DFT results

DFT-r2SCAN predicts that perovskite-type rubidium niobate (Amm2, orthorhombic) (remark: without LO-TO splitting) has a maximum zone-center phonon frequency (no LO-TO splitting) of 641 1/cm. DFT-r2SCAN gives Zn(OH)2·H2O (P31c) a min. optical phonon freq. (Γ point) of 46 1/cm, a maximum phonon frequency ω_max at Γ (with NAC) of 3635 1/cm and an average frequency ω_avg of the polar lattice vibrations of 114 1/cm. r2SCANh gives CsRbLuGaO₄ (I4̄, tetragonal) an average volume per atom of 19.4 A^3/atom. r2SCAN+U gives a (100)-oriented orthorhombic holmium orthochromite surface a surface energy of 1.84 J/m². DFT-r2SCAN predicts that Al₆Ge₄O₁₅ (R3, rhombohedral) has a calculated VBM–CBM gap of 4.37 eV. r2SCAN+rVV10 gives a (311)-oriented LaInSe₂ surface (Fd3̄m, cubic) a surface energy of 0.55 J/m². DFT-r2SCAN predicts that jadeite (NaAlSi2O6) (C2/c) (temperature: 300) has a κL,c(300 K) from DFT (r2SCAN) + phonon BTE of 11.97 W/(m K). When it is measured, the thermal conductivity is 6.661 W/(m K) (jadeite). r2SCAN+rVV10 gives Sr₃SnI₂ (Immm, orthorhombic) a mass per unit volume of 4.42 g/cm3, a formation energy with respect to competing phases of 14 meV per atom and a cohesive energy per atom of 3.38 eV/atom. Boltzmann equation in r2SCAN+U predicts that tristrontium tungstate (P2₁/c, monoclinic) (temperature: 300) has an average lattice thermal conductivity at room temperature from the Boltzmann transport equation with r2SCAN+U of 1.80 W/(m K), a minimum over directions of the lattice thermal conductivity κl at room temperature from Boltzmann transport using r2SCAN with a Hubbard U correction of 1.69 W/(m K), a κ_lat anisotropy ratio (max/min) at room temperature from BTE calculations using r2SCAN with a Hubbard U correction of 1.15, an average frequency-normalised phonon broadening at room temperature at the r2SCAN+U level of 4.6 % and an off-diagonal share of the phonon thermal conductivity at room temperature (Hubbard-corrected r2SCAN) of 25 %. DFT-r2SCAN predicts that Mg₆Pd₃Sn (P4/mmm, tetragonal) has an incompressibility of 64 GPa. r2SCAN+U gives strontium molybdate(VI) (P2₁/c, monoclinic) a mass per unit volume of 5.12 g/cm3 and a formation energy with respect to competing phases of 88 meV per atom. In the lab, SrMoO4 (scheelite, I41/a) shows a density of 4.662 g/cm³. DFT-r2SCAN gives a (011)-oriented Ra₂TiO₄ surface (P2₁/c, monoclinic) a surface energy of 0.65 J/m².